Calculated properties

crystal; case; theory; remark; gas-phase electronic part of the Gibbs energy barrier at 25 °C [kJ/mol]; continuum solvation part of the Gibbs energy barrier at 25 °C [kJ/mol]; zero-point part of the Gibbs energy barrier at 25 °C [kJ/mol]; thermal enthalpy part of the Gibbs energy barrier at 25 °C [kJ/mol]; entropic (-TΔS) part of the Gibbs energy barrier at 25 °C [kJ/mol]
the aqueous cleavage of the Si-Si bond of Si(OH)3-SiH3 (a cluster model of silicon) by HF; 6 further explicit waters, etchant at 1 mol/L, associative path; ωB97M-V/SMD//B3LYP-D4; this method missed its lab check; 23.8; -20.0; 12.1; -2.0; 57.2
HBr-mediated Ga–As bond scission in the GaAs model cluster Ga(OH)2(H2O)-AsH2 in water; explicit solvation by 3 extra waters, 1 molar etchant in preassociated form, bond from metal to entering group formed first; ωB97M-V/SMD//B3LYP-D4; "this method missed its lab check; the metal has fewer neighbors than in many solids, so may react far more easily than its film; the metal may hold too few waters; ωB97M-V's barriers on metals are below measured ones"; 114.1; -29.4; -11.3; -3.4; 8.7
aqueous oxidation of the Si-Si bond of Si(SiH3)(NH2)(OH)-SiH3 (a cluster model of silicon with nitrogen) by H2O2; stepwise oxidative pathway, 1 M etchant, 3 added explicit waters; ωB97M-V/SMD//B3LYP-D4; this method missed its lab check; -24.6; 34.8; -0.9; -7.3; 67.0
aqueous reaction Hf(OH)3-NHHf(OH)3 + F⁻ (Hf–N cleavage, cluster model of an oxidized Hf nitride surface); 3 additional explicit water molecules, 1 M etchant, pathway in which the metal first binds the incoming group; ωB97M-V/SMD//B3LYP-D4; "this method missed its lab check; the metal has fewer neighbors than in many solids, so may react far more easily than its film; the metal may hold too few waters; ωB97M-V's barriers on metals are below measured ones; forms with a further bridge, which can be much lower, were left out"; 65.2; 15.5; 4.4; -2.9; 4.8
the aqueous cleavage of the Si-Si bond of SiH2F-SiH3 (a cluster model of silicon) by OH⁻; 3 further explicit waters, etchant at 1 mol/L, associative path; ωB97M-V/SMD//B3LYP-D4; "this method missed its lab check; rough, as its top isn't a saddle"; -42.4; 20.6; 9.0; 1.1; 47.8
rupture of the Si–N linkage of Si(NH2)2F–NHSiH3 (a molecular model of silicon nitride) on reaction with the F⁻ ion in water; 3 extra explicit H2O, [etchant] = 1 M, associative pathway; ωB97M-V/SMD//B3LYP-D4; "this method missed its lab check; ωB97M-V's Si-N barriers are far below those from measured etch rates"; -30.1; 30.5; 12.0; -4.5; 63.9
Si-Si oxidation step for SiGe in aqueous H2O2 (cluster model: SiH2(OH)-Si(GeH3)3); stepwise oxidative pathway, 1 M etchant, 3 added explicit waters; ωB97M-V/SMD//B3LYP-D4; this method missed its lab check; -12.4; 49.0; 3.0; -1.6; 59.8